First-principles data

| Crystal | Space group | Case | Theory | Remark | Result |
|---|---|---|---|---|---|
| In2Ga3As3Sb2 | Cm | - | PBE+D2 | doubtful: it includes the strain energy of another functional's geometry | energy of formation -0.1 eV per atom |
| TaSnSeS<sub>3</sub> | - | two-dimensional structure | PET-MAD-S 1.6 (machine-learned potential) | - | energy of mixing from TaSnS4 and TaSnSe4 as such sheets -3.866 meV/atom |
| K<sub>4</sub>AgAuBi<sub>2</sub> intermetallic | C2/m, no. 12 | - | PW91 | - | hole mass (harmonic mean over directions) 1.182 m_e |
| Ta<sub>2</sub>NbCN<sub>2</sub> | Amm2, no. 38 | - | DFT (PBEsol) | - | energy of formation -1.0 eV per atom |
| cesium sodium aluminum hydride Cs<sub>2</sub>NaAlH<sub>6</sub> | Fm-3m, no. 225 | - | DFT-LDA | - | volume 14 Å³ per atom |
| CoLiO2 | P63mc, no. 186 | (11-20) facet, 5.7 Å thin film | WC | doubtful: it includes the strain energy of another functional's geometry | surface energy 2.3 J/m² |
| VMnAlB2 | Amm2 | - | SevenNet-0 (machine-learned potential) | - | volume 10 Å³ per atom |
| wurtzite Si<sub>0.5</sub>Ge<sub>0.5</sub> | P6<sub>3</sub>mc, no. 186 | (10-10) surface plane, H-terminated 13.5 Å slab | PET-MAD-S 1.6 (machine-learned potential) | - | surface energy relative to the bulk and H2 molecules 0.279 J/m² |